First-principles data

BSb [No. 194] (at 3 gigapascals) was studied in DFT-LDA, where its calculated energy band gap equals 0.00 eV.